First-principles data

crystal	space group	system	theory	remark	result
B-Nb2O5	C2/c	B on O's site, on the 8f site with 2 Nb neighbours at a mean 1.94 Å, with the pure elements as reservoirs	rev-vdW-DF2 with HSE06 band edges	a lower state may be missing; an unsure finite-size correction; not checked against measurements	formation energy with the Fermi level at midgap -1.89 eV; most stable charge state with the Fermi level at midgap 5 e
wurtzite BeO	-	W<sub>Be</sub>, μ<sub>i</sub> = μ<sub>i</sub>(pure element) for every species	r2SCAN with HSE06 band edges	not checked against measurements	formation energy with the Fermi level at midgap 10.49 eV; most stable charge state with the Fermi level at midgap 1 e
Al7BN8	Cm	Au on Al's site, an ordered alloy, on the 4b site with 4 N neighbours at a mean 1.90 Å, with the pure elements as reservoirs	HSE06	not checked against measurements	formation energy with the Fermi level at midgap 7.18 eV; most stable charge state with the Fermi level at midgap -2 e; formation energy in the +2 charge state with the Fermi level at the valence band maximum 5.93 eV; formation energy in the +1 charge state with the Fermi level at the valence band maximum 6.14 eV; formation energy in the 0 charge state with the Fermi level at the valence band maximum 7.52 eV; formation energy in the -1 charge state with the Fermi level at the valence band maximum 9.85 eV
rhombohedral Bi<sub>2</sub>Se<sub>3</sub>	-	Ba<sub>Bi</sub>, μ<sub>i</sub> = μ<sub>i</sub>(pure element) for every species	rev-vdW-DF2 with HSE06 band edges	not checked against measurements	formation energy with the Fermi level at midgap -2.58 eV; most stable charge state with the Fermi level at midgap -1 e
Ga7AlAs8	F-43m	Hf on Al's site, an ordered alloy, with the pure elements as reservoirs	r2SCAN with HSE06 band edges	not checked against measurements	formation energy with the Fermi level at midgap 0.93 eV; most stable charge state with the Fermi level at midgap 1 e
CN<sub>4</sub>Si<sub>2</sub>	Aea2	Hf<sub>Si</sub>, μ<sub>i</sub> = μ<sub>i</sub>(pure element) for every species	r2SCAN with HSE06 band edges	not converged with the cell's size; not checked against measurements	formation energy with the Fermi level at midgap -0.22 eV; most stable charge state with the Fermi level at midgap 0.00 e
rhombohedral Bi<sub>2</sub>Te<sub>3</sub>	-	Ba<sub>Bi</sub>, μ<sub>i</sub> = μ<sub>i</sub>(pure element) for every species	rev-vdW-DF2 with HSE06 band edges	not checked against measurements	formation energy with the Fermi level at midgap -2.35 eV; most stable charge state with the Fermi level at midgap -1 e
ordered In<sub>0.25</sub>Al<sub>0.75</sub>As	P-43m	Zn<sub>Al</sub>, ordered alloy, chemical potentials referenced to the elemental phases	r2SCAN with HSE06 band edges	not checked against measurements	formation energy with the Fermi level at midgap 0.69 eV; most stable charge state with the Fermi level at midgap -1 e
ordered Ga<sub>0.75</sub>Al<sub>0.25</sub>P	P-43m	Mo<sub>Al</sub>, ordered alloy, chemical potentials referenced to the elemental phases	r2SCAN with HSE06 band edges	not checked against measurements	formation energy with the Fermi level at midgap 2.85 eV; most stable charge state with the Fermi level at midgap 0.00 e
rhombohedral BaO<sub>3</sub>Ti	-	K<sub>Ba</sub>, μ<sub>i</sub> = μ<sub>i</sub>(pure element) for every species	rev-vdW-DF2 with HSE06 band edges	not checked against measurements	formation energy with the Fermi level at midgap 3.37 eV; most stable charge state with the Fermi level at midgap -1 e
ordered In<sub>0.5</sub>Al<sub>0.5</sub>P	P-4m2	Na<sub>In</sub>, μ<sub>i</sub> = μ<sub>i</sub>(pure element) for every species	rev-vdW-DF2 with HSE06 band edges	not checked against measurements	formation energy with the Fermi level at midgap 1.58 eV; most stable charge state with the Fermi level at midgap -2 e
1T-HfS2	P-3m1	K on Hf's site, with the pure elements as reservoirs	HSE06	a hybrid suits this metal reservoir poorly; not checked against measurements	formation energy with the Fermi level at midgap 6.53 eV; most stable charge state with the Fermi level at midgap -1 e; formation energy in the +1 charge state with the Fermi level at the valence band maximum 5.98 eV; formation energy in the -1 charge state with the Fermi level at the valence band maximum 7.46 eV
luzonite Ga<sub>0.75</sub>Al<sub>0.25</sub>As	-	Ti<sub>Ga</sub>, ordered alloy, chemical potentials referenced to the elemental phases	rev-vdW-DF2 with HSE06 band edges	not checked against measurements	formation energy with the Fermi level at midgap 0.74 eV; most stable charge state with the Fermi level at midgap 0.00 e
cubic SrTiO3	Pm-3m	Bi on Sr's site, with the pure elements as reservoirs	HSE06	not checked against measurements	formation energy with the Fermi level at midgap 4.21 eV; most stable charge state with the Fermi level at midgap 1 e; formation energy in the +1 charge state with the Fermi level at the valence band maximum 2.54 eV
ordered Mg<sub>0.125</sub>Zn<sub>0.875</sub>Se	F-43m	Rh<sub>Zn</sub>, chemically ordered alloy, 4b position with a first shell of 4 Se at a mean radius of 2.47 Å, each μ fixed at its elemental-phase value	rev-vdW-DF2 with HSE06 band edges	not checked against measurements	formation energy with the Fermi level at midgap 2.75 eV; most stable charge state with the Fermi level at midgap 0.00 e
stibnite Sb2S3	Pnma	Br on S's site, on the 4c site with 3 Sb neighbours at a mean 2.75 Å, with the pure elements as reservoirs	rev-vdW-DF2 with HSE06 band edges	not checked against measurements	formation energy with the Fermi level at midgap -0.26 eV; most stable charge state with the Fermi level at midgap 1 e